Calculated properties

With HSE06 on r2SCAN+rVV10 geometries, we obtain for a perovskite cell of 8 SrTiO$_3$ units with co-substitution of 4 Sr by Ca and 4 Ti by Zr (one quasi-random cell, stress-free) (remark: not checked against measurements; the perovskite cell's tilts and polarity may come from its cation order) an E$_{form}$ from 0.5 perovskite-type SrTiO$_3$ and 0.5 perovskite-type CaZrO$_3$ of 144.4 meV per formula unit.